| Formula | Symmetry | Case | Theory | Atomic volume [Å^3/atom] |
|---|---|---|---|---|
| tetragonal Na2ZnSnSe4 | I-42m, No. 121 | at 1 GPa | HSE06 | 23.6 |